We ran PBE+D3(BJ) on Sb substituting for Mo in NbMoS2Se2 (P-6m2) (1 in 4) and found that its lattice constant a is 3.366 Å, its c is 12.09 Å, its avg. dopant–NN distance (6 neighbors) is 2.691 Å and its relative change in volume per atom is 3.769 %.
We ran SevenNet-0+D3(BJ) (machine-learned potential) on N(O) (site 1 of 3) in Mg2O5Zn3 (C2/m) (1 in 15) and found that its substitutional energy is 4.10 eV.
When Ni7RuSi4 (C2/m) is calculated with PBEsol, the ΔE_f is -0.59 eV atom⁻¹.
We ran PBE on Sn substituting for Pb in Li6PtPb2 (P-62m) (1 in 6) (remark: doubtful: it includes the strain energy of another functional's geometry) and found that its substitutional energy is -0.30 eV.
When neutral V(In) (next to 2 N and 2 P) in AlIn3NP3 (Amm2) (32-atom cell, from the pure elements) is calculated with PBE, the ΔE_f is 4.03 eV.
When the (100) surface plane of Al2As2InSb (Imm2) (10.5 Å film) is calculated with r2SCAN, the VBM depth below vacuum is 5.13 eV.
When the (010) surface plane of InN5Y4 (Immm) (9.7 Å film) is calculated with PBEsol, the electron affinity (EA) is 2.81 eV.
When Nb substituting for Mo in MoAl5 (R-3c) (1 in 8) is calculated with MACE-MPA-0 (machine-learned potential), the substitutional energy is -0.20 eV.
When the (11-20) surface of Zn2SSe (R3m) (4.0 Å film) is calculated with PBE, the average nearest-neighbour interatomic distance is 2.308 Å, the geometric slab thickness excluding atomic radii is 2.507 Å and the min. internuclear distance is 2.269 Å.
When Cl(Te) (next to 3 In and 3 Sb) in a sheet of InSbTe3 (1 in 12) is calculated with PBE, the substitutional energy is -0.94 eV.
When the (100) surface plane of Mo3Nb2 (C2/m) (13.0 Å film) is calculated with r2SCAN+SOC, the mean density of states in a window of roughly ±0.2 eV centred on E_F is 0.713 states/eV per atom.
We ran PBE+U on the (11-20) surface plane of BiNi2SbY2 (R3m) (9.1 Å film) (remark: doubtful: it includes the strain energy of another functional's geometry) and found that its surface energy per unit area is 1.14 J/m^2.
When AsClCuSc (R3m) is calculated with r2SCAN, the magnetization M is 0.15 μB per atom.
When the (110) surface plane of AsNb (I4_1md) (4.8 Å film) is calculated with LDA, the surface energy per unit area is 1.94 J/m^2.
We ran PBEsol on the (010) surface plane of Mo2W3 (Fmmm) (8.9 Å film) and found that its surface energy per unit area is 3.40 J/m^2.
When NbSnS2 (P63/mmc) is calculated with r2SCAN (remark: doubtful), the mean density of states in a window of roughly ±0.4 eV centred on E_F is 0.321 states/eV per atom.